DFT results

PET-OMAD-S (machine-learned potential) run on Sr2MgPbS4 (P2/m) finished: Voigt–Reuss–Hill shear modulus = 31.01 GPa, E_VRH = 78.78 GPa, Poisson's ratio (Hill) = 0.270, polycrystalline longitudinal elastic wave velocity v_l = 4.634 km/s, transverse acoustic velocity v_T in polycrystalline form = 2.601 km/s, Debye temperature from elastic constants = 297.8 K